Calculated properties

three-step thermal Ir ALD on Ir(100) (cyclopentadienyliridium dicarbonyl, then O₂, then H₂) (doses: 10 Pa for 2 s then 100 Pa for 10 s then 100 Pa for 10 s, with 5 s purges) was studied in a mean-field microkinetic model on optB88-vdW//rev-vdW-DF2 (worse than guessing on published processes) (remark: this model missed its lab check; the precursor already loosens a ligand as it lands; the model has no sink for the precursor's carbon, so any that stays limits growth; self-limited growth; the outcome rests on a by-product's vapour pressure, which is very unsure), where its net per-cycle Ir growth at 400 °C equals 2.2 atoms/nm².